Calculated properties

DFT (PBEsol) predicts that GaIn4As3Bi2 (R3m) has a computed VBM–CBM gap of 0.00 eV.

r2SCAN meta-GGA predicts that SnGeN2 (P63/mmc) has a computed VBM–CBM gap of 0.00 eV.

HSE12s predicts that cubic NbNiSn (F$\bar{4}$3m) (remark: without LO-TO splitting) has a top zone-centre optical mode of 226 cm-1.

HSE06 hybrid DFT predicts that TaNb3W2C3 (P3m1) has a computed VBM–CBM gap of 0.00 eV.

r2SCAN+D3(BJ) gives SnS2 (R-3m) (-0.8% biaxial strain in the (0001) plane) a volume per atom of 22.8 Å³/atom.

r2SCAN meta-GGA gives tetragonal Ba$_4$MgZn$_3$Ge$_4$ (I$\bar{4}$2m) an average DOS within approximately ±0.4 eV of the Fermi level of 0.151 states/eV per atom.

WC gives orthorhombic TiMoGe (Pmm2) (remark: doubtful: it includes the strain energy of another functional's geometry) an enthalpy of formation of -0.45 eV per atom.

OFR2 gives tetragonal SrPb$_2$Bi (P4/mmm) (+1.6% biaxial strain parallel to (110)) (remark: doubtful) an average DOS within approximately ±0.2 eV of the Fermi level of 0.576 states/eV per atom.

r2SCAN+rVV10 gives AsSb3Se4Te2 (Pm) (remark: doubtful: the gap is so narrow that the bands may be inverted) a hole conductivity effective mass (directional harmonic mean) of 0.231 m_e.

PET-MAD-S 1.6 (machine-learned potential) gives rhombohedral RbLaIn$_2$I$_6$ (R3) a volume per atom of 49.5 Å³/atom.

HSE06 hybrid DFT gives Pt2P3N (P21) a mean nearest-neighbour distance of N of 1.696 Å and a mean nearest-neighbour distance of P of 1.970 Å.

PET-OMAD-S (machine-learned potential) predicts that NbW3 (P4/mmm) has a VRH shear modulus G of 97.83 GPa, a Hill-averaged Young's modulus of 260.5 GPa, an E − E(Fm$\bar{3}$m) of 10.40 meV atom⁻¹, a Hill-averaged Poisson ratio of 0.332, a polycrystalline P-wave velocity of 4.833 km/s and a transverse sound velocity v$_t$ of the polycrystalline aggregate of 2.426 km/s.